DFT results

| crystal | space group | case | theory | remark | result |
|---|---|---|---|---|---|
| one S atom on free-standing graphene with a six-carbon vacancy (one hexagon) functionalized with 6 H atoms, one per rim carbon | - | - | r2SCAN+rVV10 | barely checked against measurements; a lower state that displaces an atom of the sheet isn't counted | binding energy (at its deepest site, against the free atom, positive if bound) 1.47 eV; energy relative to an adatom on the pristine sheet (at its deepest site) -0.90 eV |
| one Re atom on free-standing monolayer h-BN with a 21.8° tilt boundary of pentagons and heptagons, with N-N bonds | - | - | r2SCAN+rVV10 | this method missed its lab check | binding energy (at its deepest site, against the free atom, positive if bound) 2.15 eV; energy relative to bulk Re (at its deepest site) 5.81 eV; energy relative to an adatom on the pristine sheet (at its deepest site) -1.93 eV |
| molybdenum | Im3̄m, no. 229 | pair of carbon and nitrogen interstitials, 3.66 Å pair in a 108-site cell, first shells of 6 Mo for C and 6 Mo for N, 1 host atom common to both | PBEsol on rescaled r2SCAN geometries | not checked against measurements; the interaction reaches far, so further shells and periodic images may matter | binding energy (positive if they attract) 0.373 eV |
| one Ta atom on free-standing pristine monolayer 1H-WSe2, at 2% biaxial tension | - | - | RPBE on r2SCAN+rVV10 geometries | the same calculation in r2SCAN+rVV10 missed its lab check | binding energy (at its deepest site, against the free atom, positive if bound) 3.41 eV |
| copper | Fm3̄m, no. 225 | Zn-F complex formed by replacing two Cu atoms with one Zn and one F, 108-site supercell, 3.94 Å apart on lattice sites 3.57 Å apart, no shared host neighbours | RPBE on rescaled r2SCAN geometries | the same calculation in r2SCAN missed its lab check on indium's pairs in Cu and Ag | binding energy (positive if they attract) 0.015 eV |
| one Se atom on free-standing pristine monolayer 1H-WSe2 | - | - | r2SCAN+rVV10 | barely checked against measurements | binding energy (at its deepest site, against the free atom, positive if bound) 1.26 eV |
| one Sc atom on free-standing monolayer 1T-HfSe2 with one Se vacancy in the upper face | - | - | RPBE on r2SCAN+rVV10 geometries | the same calculation in r2SCAN+rVV10 missed its lab check; a site away from the opening is lower | binding energy (at its deepest site, against the free atom, positive if bound) 3.37 eV; energy relative to an adatom on the pristine sheet (at its deepest site) 0.22 eV |
| one Zr atom on free-standing monolayer 1T-HfSe2 with two Se vacancies, one in each face and as close as they can be | - | - | rev-vdW-DF2 on r2SCAN+rVV10 geometries | the same calculation in r2SCAN+rVV10 missed its lab check; the empty opening is metastable | binding energy (at its deepest site, against the free atom, positive if bound) 5.35 eV; energy relative to the free atom (at the transition state for passing through) -4.25 eV; energy relative to an adatom on the pristine sheet (at its deepest site) -0.22 eV; energy relative to an adatom on the pristine sheet (at the transition state for passing through) 0.88 eV |